First-principles data

- tantalum tetratelluride(100) surface in P4/mcc, film thickness 13.2 Å: DFT (LDA) workfunction 5.01 eV